Computed values

According to r2SCAN+rVV10, ZrMnTe₃ (space group P2₁/m, No. 11) has a one-dimensional rms displacement of Mn atoms at 298 K of 0.118 Å, a one-dimensional rms displacement of Zr atoms at 298 K of 0.083 Å and a one-dimensional rms displacement of Te atoms at 298 K of 0.094 Å.

According to r²SCAN, CoZnON (space group P4/nmm, No. 129) has a one-dimensional rms displacement of Zn atoms at 298 K of 0.100 Å, a one-dimensional rms displacement of Co atoms at 298 K of 0.075 Å, a one-dimensional rms displacement of O atoms at 298 K of 0.088 Å and a one-dimensional rms displacement of N atoms at 298 K of 0.085 Å.

According to r²SCAN, RbLi₂Ga₂B₃O₉ (space group P2/c, No. 13) has a one-dimensional rms displacement of Rb atoms at 298 K of 0.139 Å, a one-dimensional rms displacement of Li atoms at 298 K of 0.111 Å, a one-dimensional rms displacement of Ga atoms at 298 K of 0.089 Å, a one-dimensional rms displacement of B atoms at 298 K of 0.091 Å and a one-dimensional rms displacement of O atoms at 298 K of 0.110 Å.

According to r²SCAN, MoHoO₄F (space group P2₁/c, No. 14) has a one-dimensional rms displacement of Ho atoms at 298 K of 0.073 Å, a one-dimensional rms displacement of Mo atoms at 298 K of 0.075 Å, a one-dimensional rms displacement of O atoms at 298 K of 0.102 Å and a one-dimensional rms displacement of F atoms at 298 K of 0.106 Å.

According to r²SCAN, Al₃MnMg₂S₈ (space group R-3m, No. 166) has a one-dimensional rms displacement of Mg atoms at 298 K of 0.097 Å, a one-dimensional rms displacement of Mn atoms at 298 K of 0.090 Å, a one-dimensional rms displacement of Al atoms at 298 K of 0.096 Å and a one-dimensional rms displacement of S atoms at 298 K of 0.095 Å.

At the r2SCAN+U level, In₂MnO₄ (space group Fd-3m, No. 227) shows a one-dimensional rms displacement of Mn atoms at 298 K of 0.079 Å, a one-dimensional rms displacement of In atoms at 298 K of 0.069 Å and a one-dimensional rms displacement of O atoms at 298 K of 0.077 Å.

According to r2SCAN+U, srebrodolskite (Fe₂Ca₂O₅) has a one-dimensional rms displacement of Ca atoms at 298 K of 0.088 Å, a one-dimensional rms displacement of Fe atoms at 298 K of 0.071 Å and a one-dimensional rms displacement of O atoms at 298 K of 0.087 Å.

At the r2SCAN+rVV10 level, Bi₂PbS₄ (space group Pnma, No. 62) shows a one-dimensional rms displacement of Pb atoms at 298 K of 0.138 Å, a one-dimensional rms displacement of Bi atoms at 298 K of 0.121 Å and a one-dimensional rms displacement of S atoms at 298 K of 0.108 Å.

According to r²SCAN, Y2PtN2 (space group I4/mmm) has a one-dimensional rms displacement of Y atoms at 298 K of 0.061 Å, a one-dimensional rms displacement of Pt atoms at 298 K of 0.073 Å and a one-dimensional rms displacement of N atoms at 298 K of 0.069 Å.

At the r²SCAN level, C15 Ni₂La shows a one-dimensional rms displacement of La atoms at 298 K of 0.125 Å and a one-dimensional rms displacement of Ni atoms at 298 K of 0.095 Å.

According to r2SCAN+rVV10, Sr2SiSe2S2 (space group P21/m) has a one-dimensional rms displacement of Sr atoms at 298 K of 0.117 Å, a one-dimensional rms displacement of Si atoms at 298 K of 0.096 Å, a one-dimensional rms displacement of Se atoms at 298 K of 0.125 Å and a one-dimensional rms displacement of S atoms at 298 K of 0.107 Å.

According to r²SCAN, FeMoGe (space group F-43m, No. 216) has a one-dimensional rms displacement of Mo atoms at 298 K of 0.053 Å, a one-dimensional rms displacement of Fe atoms at 298 K of 0.055 Å and a one-dimensional rms displacement of Ge atoms at 298 K of 0.060 Å.

At the r²SCAN level, Sc₅Gd₃O₁₂ (space group Ia-3d, No. 230) shows a one-dimensional rms displacement of Gd atoms at 298 K of 0.072 Å, a one-dimensional rms displacement of Sc atoms at 298 K of 0.069 Å and a one-dimensional rms displacement of O atoms at 298 K of 0.084 Å.

According to r²SCAN, kyawthuite (BiSbO₄) has a one-dimensional rms displacement of Bi atoms at 298 K of 0.082 Å, a one-dimensional rms displacement of Sb atoms at 298 K of 0.060 Å and a one-dimensional rms displacement of O atoms at 298 K of 0.081 Å.

According to r²SCAN, Cu₃Ba₂O₅ (space group Immm, No. 71) has a one-dimensional rms displacement of Ba atoms at 298 K of 0.085 Å, a one-dimensional rms displacement of Cu atoms at 298 K of 0.083 Å and a one-dimensional rms displacement of O atoms at 298 K of 0.098 Å.

At the r²SCAN level, CuGaCr4S8 (space group F-43m) shows a one-dimensional rms displacement of Cu atoms at 298 K of 0.096 Å, a one-dimensional rms displacement of Ga atoms at 298 K of 0.078 Å, a one-dimensional rms displacement of Cr atoms at 298 K of 0.073 Å and a one-dimensional rms displacement of S atoms at 298 K of 0.076 Å.

At the r²SCAN level, ullmannite-type PdSbTe shows a one-dimensional rms displacement of Pd atoms at 298 K of 0.086 Å, a one-dimensional rms displacement of Sb atoms at 298 K of 0.089 Å and a one-dimensional rms displacement of Te atoms at 298 K of 0.088 Å.

According to r²SCAN, LiKS (space group P4/nmm, No. 129) has a one-dimensional rms displacement of K atoms at 298 K of 0.132 Å, a one-dimensional rms displacement of Li atoms at 298 K of 0.131 Å and a one-dimensional rms displacement of S atoms at 298 K of 0.108 Å.

According to r²SCAN, Ba₂Na₃B₆O₁₂F (space group P6₃/m, No. 176) has a one-dimensional rms displacement of Na atoms at 298 K of 0.124 Å, a one-dimensional rms displacement of Ba atoms at 298 K of 0.103 Å, a one-dimensional rms displacement of B atoms at 298 K of 0.100 Å, a one-dimensional rms displacement of O atoms at 298 K of 0.119 Å and a one-dimensional rms displacement of F atoms at 298 K of 0.119 Å.

According to r²SCAN, ABW-type AlCsSiO₄ has a one-dimensional rms displacement of Cs atoms at 298 K of 0.136 Å, a one-dimensional rms displacement of Al atoms at 298 K of 0.081 Å, a one-dimensional rms displacement of Si atoms at 298 K of 0.079 Å and a one-dimensional rms displacement of O atoms at 298 K of 0.121 Å.

At the r²SCAN level, MnSr₃N₃ (space group Cmcm, No. 63) shows a one-dimensional rms displacement of Sr atoms at 298 K of 0.089 Å, a one-dimensional rms displacement of Mn atoms at 298 K of 0.074 Å and a one-dimensional rms displacement of N atoms at 298 K of 0.094 Å.

According to r²SCAN, M-TaDyO₄ has a one-dimensional rms displacement of Dy atoms at 298 K of 0.062 Å, a one-dimensional rms displacement of Ta atoms at 298 K of 0.057 Å and a one-dimensional rms displacement of O atoms at 298 K of 0.076 Å.

At the r2SCAN+U level, Cr4V2O9 (space group P-3c1) shows a one-dimensional rms displacement of Cr atoms at 298 K of 0.055 Å, a one-dimensional rms displacement of V atoms at 298 K of 0.056 Å and a one-dimensional rms displacement of O atoms at 298 K of 0.066 Å.

At the r²SCAN level, CaCs₂F₄ (space group I4/mmm, No. 139) shows a one-dimensional rms displacement of Cs atoms at 298 K of 0.136 Å, a one-dimensional rms displacement of Ca atoms at 298 K of 0.098 Å and a one-dimensional rms displacement of F atoms at 298 K of 0.153 Å.